First-principles data

## Ir2LaGeSi (space group I4mm, no. 107), neutral iridium on the silicon site, 25-atom cell
r²SCAN+SOC results
DOS within ~0.4 eV of EF: 0.390 states/eV per atom

## RhCu2Se4 (space group P2/m, no. 10), neutral vacancy on the selenium sublattice (next to 2 Cu, 1 Rh and 1 Se), 28-atom cell
HISS results
DOS within ~0.4 eV of EF: 0.304 states/eV per atom

## La3TiPd12 (space group P4/mmm), neutral Pd vacancy (site 1 of 5), 32-atom cell
r²SCAN+SOC results
DOS within ~0.4 eV of EF: 0.268 states/eV per atom

## Rh6MgSi4 (space group P-6m2, no. 187), substitutional antimony on the silicon site (9-fold site), 1 in 12
HSEsol results
DOS within ~0.4 eV of EF: 0.259 states/eV per atom

## Al4Ni3Ru3Nb2 (space group P1, no. 1), neutral niobium on the ruthenium site (site 1 of 3), 36-atom cell
PBEsol results
remark: doubtful: it relaxed to a cell whose proportions differ from the given one's by over 8%
DOS within ~0.4 eV of EF: 0.528 states/eV per atom

## NiCo5Mn6 (space group Immm, no. 71)
HSE06 results
DOS within ~0.4 eV of EF: 0.661 states/eV per atom
spin polarization around the Fermi energy: -66.44 %
maximum local spin moment: 3.624 μ_B

## HfTaNbC3 (space group P3m1), Si substituting for C (site 5 of 6), 1 in 24
AM05 results
DOS within ~0.4 eV of EF: 0.350 states/eV per atom

## Ti5Ni4P4 (space group P-1), Pt substituting for Ni, 1 in 8
r2SCAN results
DOS within ~0.4 eV of EF: 0.636 states/eV per atom